{"compound": "La3Th2Ti2N8", "space_group": "I4/mmm", "method": "r²SCAN", "bulk elastic modulus [GPa]": 156}
{"compound": "Sr2Mg3AgAs4", "space_group": "P3m1, #156", "method": "r²SCAN", "D_calc [g/cm^3]": 4.40, "energy above the convex hull of competing phases [meV atom⁻¹]": 48, "atomisation energy per atom [eV atom⁻¹]": 3.27, "DOS at E_F [per eV per atom]": 0.27}
{"compound": "As2Te3", "space_group": "Pnma, #62", "expt.": "As2Te3 (C2/m): formation enthalpy -9 kcal/mol (298 K)", "method": "r2SCAN+D4", "heat of formation [eV atom⁻¹]": 0.04}
{"compound": "BaV(BO3)2", "space_group": "R-3, #148", "method": "r2SCAN+U", "remark": "the magnetic order is undecided", "magnetization M [μB per atom]": 0.10}
{"compound": "PdInSn", "space_group": "P42/mmc, #131", "system": "(1 0 1) facet", "method": "r²SCAN", "surface energy σ [J/m^2]": 0.74}
{"compound": "CoZn3", "space_group": "P63/mmc, #194", "system": "(0001) facet", "method": "r2SCAN+rVV10", "surface energy σ [J/m^2]": 1.34}
{"compound": "Bi2TiO5", "space_group": "P21", "system": "(001) surface", "method": "r²SCAN", "surface energy σ [J/m^2]": 0.44}
{"compound": "PbHg2Sc3Hf3N5", "space_group": "R3m, #160", "method": "PBEsol", "heat of formation [eV atom⁻¹]": -1.44}